When a neutral F vacancy (V_{F}) in cubic Hg₂Zn₂OF₆ in Fd3̄m, No. 227 (44-atom cell, chemical potentials of the pure elements) is calculated with WC, the E_form is 3.74 eV.

We ran DFT (LDA) on monoclinic Ir₂AuZn₃ in P2/m, No. 10 and found that its density of electronic states g(E) within roughly 0.4 eV on either side of the Fermi level is 0.241 states/eV per atom.